1. cubic Ni2LiSi in No. 225: r2SCAN lattice constant a 5.4864 Å
2. amorphous In-Zn-O with In:Zn = 1:3, Zn atom (bonded to 4 O at 1.89 to 2.04 Å), defect-free, melt-quenched sample 2: LAK on r²SCAN geometries (remark: such values missed their lab check; a learned potential made the glass) quadrupole coupling C_Q of ⁶⁷Zn -22.9 MHz
3. cubic C in No. 227, substitutional cobalt atom (CoC): G₀W₀@r²SCAN + r²SCAN relaxation energies (remark: less sure for a partly filled d or f shell; the host's gap may be too narrow; not converged with the cell's size; not checked against measurements) transition level above valence band (+1/0) 2.33 eV
4. O vacancy near the nitrided SiO2/4H-SiC interface (polar faces), d = 2.3 Å into a-SiO2 from interface #2, 4H-SiC(000-1) (C face)/SiO2 (nitrided), site CN = 2 (to Si): TASK (remark: one site in one model; not converged with the cell's size; the same calculation in HSE06 missed its lab check) transition level above valence band of 4H-SiC (+2/0) 0.55 eV
5. planar-constrained hexagonal h-Al0.75Sc0.25N with 12.5% of the cations replaced by In, no applied stress, one SQS realization with cell contents Al30Sc12In6N48: r²SCAN+rVV10 effective coordination number of N 4.4, mean bond length of N 2.022 Å
6. gaseous In(SiH3)3: PBE0-D3(BJ) dipole moment 0.05 D, HOMO energy -7.05 eV, calculated HOMO-LUMO gap 4.51 eV, zero-point energy 188.9 kJ/mol, standard entropy at 298 K 435 J/(mol K), harmonic wavenumber of the strongest infrared band 829 cm-1
7. substrate-free HfO2 film 4 cation layers thick, cut parallel to the (001) plane of the tetragonal P42/nmc crystal, indexed with a = 3.6 Å, b = 3.6 Å, c = 5.2 Å, slab cell relaxed in plane, per-area values normalized to the as-cut area, no adsorbates: r²SCAN+rVV10 (remark: not checked against measurements; the film left that phase as it relaxed, and what it became depends on the search) mean bond length in cation layer 1 (counted from the surface, mean of both faces) 2.060 Å, mean bond length in cation layer 2 (counted from the surface, mean of both faces) 2.110 Å
8. bare AlN(10-10), band of the rock of CH3 bonded to N (the 4th highest in wavenumber of 4 such; one mode per cell) at the reacting site after the step SiMe3(NMe2) → SiMe3* + NMe2*, slab model with a cell area of 0.9 nm²: rev-vdW-DF2 (remark: the product may have lower forms) harmonic wavenumber 1031 cm-1
9. cubic Ta in No. 229, strained along the (110) plane normal, no lateral cell relaxation: r2SCAN (remark: past the first instability in r2SCAN) true tensile stress (at 27% tensile strain) 35.8 GPa, true tensile stress (at 30% tensile strain) 36.3 GPa, true tensile stress (at 33% tensile strain) 36.4 GPa, true tensile stress (at 36% tensile strain) 36.1 GPa, true tensile stress (at 39% tensile strain) 35.5 GPa
10. organosilicate glass (SiCOH) with CH3/Si = 1/3 (Si30C10O55H30 model), one HCl molecule: rev-vdW-DF2 on r²SCAN+rVV10 geometries (remark: not checked against measurements; the glass is a bond-switching model) solution energy at the lowest site (from the free gas, negative if bound, median over 5 cells) -0.42 eV
11. the gas-phase dissociative ionization e⁻ + AlH2Et → AlHEt + H⁺ + 2 e⁻: ωB97M-V//ωB97X-D3(BJ) (remark: not checked against measurements) thermochemical threshold energy at 0 K 17.11 eV
12. F-precovered Mo(110) (3.6 F per nm²) with adsorbed MoF, periodic surface cell of 1.12 square nanometres: RPBE//rev-vdW-DF2 (remark: the same calculation in rev-vdW-DF2 missed its lab check on clean surfaces) formation energy (against Mo(s), HF(g) and H2(g)) -0.34 eV, change in adsorption energy from the clean surface (positive if weaker) 0.00 eV
13. orthorhombic Pca2_1 ZrO2 with Gd and Ce on 6.25% and 3.12% of the cation sites and compensating V_O on 1.56% of the O sites, fully relaxed at zero stress, one Zr29Gd2CeO63 special quasirandom structure, uniform switching path that exchanges the polar and spacer layers: LDA (remark: the same calculation in r2SCAN+rVV10 missed its lab check; real films switch at far lower fields) intrinsic coercive field from the path's steepest slope (forward) 7.8 MV/cm, intrinsic coercive field from the path's steepest slope (backward) 5.9 MV/cm
14. heavily Sn-doped 4H-SiC (P6_3mc) with 2.08% substitution on the C sublattice (1.0×10²¹ cm⁻³), periodically repeated neutral dopants, h site coordinated by 4 Si, r2SCAN lattice constants of the pristine host, site symmetry 3m, no SOC: r2SCAN (remark: not checked against measurements; another form is close in energy, and other methods may prefer it) dopant scattering potential for electrons (rms matrix element times cell volume, between states 1.18 Å⁻¹ apart and 0.00 eV from the band edge) 56 eV Å³
15. gaseous SiH3(OEt), name: ethoxysilane: PBE0-D3(BJ)//ωB97X-D3(BJ) (remark: not checked against measurements) vertical ionization energy 10.21 eV, adiabatic ionization energy 9.73 eV
16. FeSi-type RuSi in No. 198, tellurium substitutional on silicon (TeSi): DD-RSH-CAM distance from the Te atom to its nearest neighbour, Ru (charge +2) 2.47 Å, displacement of the Te atom from the lattice site (charge +2) 0.05 Å, distance from the Te atom to its nearest neighbour, Ru (charge +1) 2.49 Å, displacement of the Te atom from the lattice site (charge +1) 0.01 Å, distance from the Te atom to its nearest neighbour, Ru (charge 0) 2.48 Å, displacement of the Te atom from the lattice site (charge 0) 0.02 Å